DFT results

clean Ta(110) surface, F atom (in F4W; bonded to W) of reacted WF6 (split into F4W (on Ta) and 2 × F (on Ta)), adsorbed at an areal density of 0.81/nm² by r2SCAN+rVV10 (remark: other products may be lower) -> internuclear distance of the fluorine-tungsten bond 1.87 Å, z − z(top heavy atom of the adsorbate-free surface) 3.2 Å
clean Co(0001) surface, F atom (in F4W; bonded to W; one of 2 alike) of the adsorbed product of the step WF5* → WF4* + F* (earlier: WF6 dissociates at its bond to F), adsorbed at an areal density of 1.19/nm² by r2SCAN+rVV10 (remark: the product may have lower forms) -> internuclear distance of the fluorine-tungsten bond 1.85 Å, z − z(top heavy atom of the adsorbate-free surface) 3.0 Å
bare monoclinic HfO2(-111), F atom (in F5W; bonded to W; 1.9 Å above the adsorbate-free surface's top heavy atom; one of 2 alike) of the adsorbed product of the step WF6 → WF5* + F*, coverage 0.76 per nm² by r2SCAN+rVV10 (remark: the product may have lower forms) -> internuclear distance of the fluorine-tungsten bond 1.86 Å